Calculated properties

Compound	Symmetry	System	Theory	Remark	Log10 of the solubility in C atoms per host atom (100 °C)	Log10 of the solubility in C atoms per host atom (400 °C)
Hf (hafnium)	P63/mmc	one carbon atom captured by a single vacancy, equilibrated vacancies, P_CH4 = P_H2 = 1 bar, provided no compound phase forms	r²SCAN+rVV10 on rescaled r²SCAN geometries	not checked against measurements; a site further from the vacancy may bind it more	-12.9	-4.5